{"formula": "MnCr2S4", "sg": "P-1", "xc": "PET-OMat-S (machine-learned potential)", "remark": "doubtful", "bulk elastic modulus [GPa]": 66}